Calculated properties

Compound; Symmetry; System; Functional; Calculated band gap [eV]
YScN2; P4/mmm; 1/1 SL; GW (G0W0@HSE06); 1.06